Simulation summary

the (311) Re₂VTi surface [Fm3̄m] was studied in r²SCAN, where its E_surf equals 3.55 J/m2.
the (010) Be₂ZnS₃ surface [Fdd2] was studied in r²SCAN, where its E_surf equals 0.62 J/m2.
the (001) CdCu₂GeSe₃S surface [Cm] was studied in r2SCAN+rVV10 (remark: may be polar), where its E_surf equals 0.96 J/m2.
Within r2SCAN+rVV10, the (210) surface of Ba2CuO2I [P21/m] is found to have an E_surf of 0.45 J/m2.
Within r2SCAN+rVV10, the (021) surface of NaInCl4 [Pbcn] is found to have an E_surf of 0.27 J/m2.
the (001) RhSbAs surface [P2₁/c] was studied in r²SCAN, where its E_surf equals 1.10 J/m2.
the (130) Nb₃Si surface [I4̄] was studied in r²SCAN, where its E_surf equals 2.49 J/m2.
The (211) surface of UB4 [P4/mbm] was studied in r²SCAN, where its E_surf equals 2.22 J/m2.
the (001) GdNa₃I₆ surface [C2] was studied in r²SCAN (remark: may be polar), where its E_surf equals 0.25 J/m2.
the (001) V₂Ca₂O₇ surface [P1̄] was studied in r²SCAN, where its E_surf equals 0.56 J/m2.
The (20-21) surface of Zn2GaO2N [P63mc] was studied in r²SCAN (remark: may be polar), where its E_surf equals 1.60 J/m2.
The (10-14) surface of Li4CuAgGe2 [R-3m] was studied in r2SCAN+rVV10, where its E_surf equals 0.86 J/m2.